Compound & System & Theory & Remark & Result \\
\hline
the reaction SiHOCH3* → CH3O* + SiH* on Si-terminated ZrSi2(021) (axes c < a < b) & - & harmonic transition-state theory on optB88-vdW//rev-vdW-DF2 & the same calculation in rev-vdW-DF2 missed its lab check on barriers & lg(k$_{fwd}$/s⁻¹) at 200 °C 8.2; lg(k$_{fwd}$/s⁻¹) at 300 °C 9.1; lg(k$_{fwd}$/s⁻¹) at 400 °C 9.8; log10 of the reverse rate coefficient in s⁻¹ per surface site at 300 °C, for unit coverages of the reacting species 1.3 \\
hydrogen loss from adsorbed CH$_{3}$CH$_{2}$OH (CH$_{3}$CH$_{2}$OH* → CH$_{2}$CH$_{2}$OH* + H*) on the Rh(111) slab carrying 1.9 preadsorbed C5H4Me groups per nm² & cell cross-section 1.57 nm^2 & harmonic transition-state theory on rev-vdW-DF2 & this method missed its lab check on clean surfaces' barriers & lg(k$_{fwd}$/s⁻¹) at 200 °C 5.6; lg(k$_{fwd}$/s⁻¹) at 300 °C 6.7; lg(k$_{fwd}$/s⁻¹) at 400 °C 7.5; log10 of the reverse rate coefficient in s⁻¹ per surface site at 300 °C, for unit coverages of the reacting species 7.1 \\
the reaction ZrF4* + AlI2* → AlFI2* + ZrF3* on Al-terminated D023-ZrAl3(110) & - & harmonic transition-state theory on rev-vdW-DF2 & this method missed its lab check on barriers & log10 of the forward rate constant in site⁻¹ s⁻¹ at 200 °C and unit coverages 4.5; log10 of the forward rate constant in site⁻¹ s⁻¹ at 300 °C and unit coverages 6.1; log10 of the forward rate constant in site⁻¹ s⁻¹ at 400 °C and unit coverages 7.2; log10 of the reverse rate coefficient in s⁻¹ per surface site at 300 °C, for unit coverages of the reacting species 10.4 \\
surface reaction CH$_{3}$CCH$_{3}$_ads → CH$_{3}$CCH$_{2}$_ads + H_ads on NiSi(010) terminated by both Ni and Si atoms (axis convention b < a < c) & - & harmonic transition-state theory on rev-vdW-DF2 & this method missed its lab check on barriers; the barrier may be too low, as DFT didn't follow the whole path & lg(k$_{fwd}$/s⁻¹) at 200 °C 4.2; lg(k$_{fwd}$/s⁻¹) at 300 °C 5.7; lg(k$_{fwd}$/s⁻¹) at 400 °C 6.7; log10 of the reverse rate coefficient in s⁻¹ per surface site at 300 °C, for unit coverages of the reacting species 5.5 \\
CH$_{3}$NCH$_{2}$* → CH$_{3}$NCH* + H* step on the (101) face of Al/Cu-terminated θ-CuAl$_{2}$ & - & harmonic transition-state theory on optB88-vdW//rev-vdW-DF2 & the same calculation in rev-vdW-DF2 missed its lab check on barriers & lg(k$_{fwd}$/s⁻¹) at 200 °C 3.3; lg(k$_{fwd}$/s⁻¹) at 300 °C 5.2; lg(k$_{fwd}$/s⁻¹) at 400 °C 6.6; log10 of the reverse rate coefficient in s⁻¹ per surface site at 300 °C, for unit coverages of the reacting species 6.4; log10 of the reaction probability per gas-surface collision at 300 °C 0.0 \\
the reaction CH3OH* + Cl* → CH3O* + HCl* on Mo(321) precovered with 7.2 Cl per nm² & 1.11 nm² cell & harmonic transition-state theory on r2SCAN+rVV10//rev-vdW-DF2 & the same calculation in rev-vdW-DF2 missed its lab check on clean surfaces' barriers; the barrier may be too high, as the path starts above the reactants' lowest state & log10 of the forward rate constant in site⁻¹ s⁻¹ at 200 °C and unit coverages 0.7; log10 of the forward rate constant in site⁻¹ s⁻¹ at 300 °C and unit coverages 2.7; log10 of the forward rate constant in site⁻¹ s⁻¹ at 400 °C and unit coverages 4.1; log10 of the reverse rate coefficient in s⁻¹ per surface site at 300 °C, for unit coverages of the reacting species 8.3 \\
the reaction Ru(Me-amd)2(CO)2* → Ru(Me-amd)(CO)2* + Me-amd* on Ru(0001) precovered with 5.0 O per nm² & 1.59 nm² cell, Me-amd: N,N'-dimethylacetamidinate & harmonic transition-state theory on r2SCAN+rVV10//rev-vdW-DF2 & the same calculation in rev-vdW-DF2 missed its lab check on clean surfaces' barriers; may be too fast, as any rise to the separated fragments isn't counted & lg(k$_{fwd}$/s⁻¹) at 200 °C 8.1; lg(k$_{fwd}$/s⁻¹) at 300 °C 9.1; lg(k$_{fwd}$/s⁻¹) at 400 °C 9.7; log10 of the unblocked reaction probability per gas-surface encounter at 300 °C (no blocking by the layer) 0.0 \\
dissociation of adsorbed SiH$_{3}$CH$_{3}$ into SiH$_{2}$CH$_{3}$* and H* on the Ru/Si-terminated (110) surface of CsCl-type RuSi at an O precoverage of 13.4 nm⁻² & cell cross-section 0.97 nm^2 & harmonic transition-state theory on optB88-vdW//rev-vdW-DF2 & the same calculation in rev-vdW-DF2 missed its lab check on clean surfaces' barriers; the surface itself rearranges; the layer rearranges into a lower form than its reference; it may split as it lands; the layer has a lower arrangement that the search missed; counts from the reactant's rearranged layer; the top may be too high, as its layer is in a higher form than the reactant's; may include a further rebuilding of the surface; the barrier may be too low, as DFT didn't follow the whole path & lg(k$_{fwd}$/s⁻¹) at 200 °C -4.1; lg(k$_{fwd}$/s⁻¹) at 300 °C -1.6; lg(k$_{fwd}$/s⁻¹) at 400 °C 0.2 \\
SiCl$_{3}$F(a) → SiCl$_{2}$F(a) + Cl(a) on CoSi$_{2}$(110)-Co/Si & - & harmonic transition-state theory on r2SCAN+rVV10//rev-vdW-DF2 & the same calculation in rev-vdW-DF2 missed its lab check on barriers & lg(k$_{fwd}$/s⁻¹) at 200 °C 6.5; lg(k$_{fwd}$/s⁻¹) at 300 °C 7.5; lg(k$_{fwd}$/s⁻¹) at 400 °C 8.2; log10 of the reverse rate coefficient in s⁻¹ per surface site at 300 °C, for unit coverages of the reacting species -1.3; log10 of the reaction probability per gas-surface collision at 300 °C -4.7 \\
the reaction Ir(EtCp)(chd)* → Ir(cyclo[C(CHCH3)CHCHCHCH])(chd)* + H* on Ir(111) precovered with 5.6 NH per nm² & 1.61 nm² cell, chd: 1,3-cyclohexadiene & harmonic transition-state theory on optB88-vdW//rev-vdW-DF2 & the same calculation in rev-vdW-DF2 missed its lab check on clean surfaces' barriers; the layer rearranges into a lower form than its reference; the barrier may be too high, as the path starts above the reactants' lowest state; counts from the reactant's rearranged layer; the top may be too high, as its layer is in a higher form than the reactant's; the search may have missed a lower arrangement of the layer; may be too fast, as any rise to the separated fragments isn't counted & lg(k$_{fwd}$/s⁻¹) at 200 °C -2.6; lg(k$_{fwd}$/s⁻¹) at 300 °C 0.0; lg(k$_{fwd}$/s⁻¹) at 400 °C 1.9 \\
AlHF(a) → AlF(a) + H(a) on RuAl(110)-Al/Ru & - & harmonic transition-state theory on RPBE//rev-vdW-DF2 & - & lg(k$_{fwd}$/s⁻¹) at 200 °C 12.0; lg(k$_{fwd}$/s⁻¹) at 300 °C 12.2; lg(k$_{fwd}$/s⁻¹) at 400 °C 12.4 \\
dissociation of adsorbed CH$_{3}$N into adsorbed CH$_{3}$ and N on Pt(111) & - & harmonic transition-state theory on RPBE//rev-vdW-DF2 & - & lg(k$_{fwd}$/s⁻¹) at 200 °C -5.3; lg(k$_{fwd}$/s⁻¹) at 300 °C -2.0; lg(k$_{fwd}$/s⁻¹) at 400 °C 0.3; log10 of the reverse rate coefficient in s⁻¹ per surface site at 300 °C, for unit coverages of the reacting species -0.2 \\